First-principles data

Task: estimate the PBEsol result for KNbO3 in R-3.
Answer: elastic constant C44 24.71 GPa, Poisson's ratio (Hill average) 0.308, longitudinal speed of sound in a polycrystal 5.566 km/s, transverse speed of sound in a polycrystal 2.933 km/s and elastic Debye temperature 395.7 K

Q: What does r2SCAN+rVV10 give for the (10-10) surface of NiPtBi2 in P-3m1 (11.1 Å film)?
A: The work function is 4.25 eV.